{"compound": "B2 AuMg", "space_group": "Pm-3m, No. 221", "method": "PBEsol", "remark": "without LO-TO splitting", "ω_max(Γ) [1/cm]": 206}
{"compound": "HfTiZr2O8", "space_group": "I-42m, No. 121", "method": "PET-OMat-S (machine-learned potential)", "average volume per atom [Å³ per atom]": 11.2}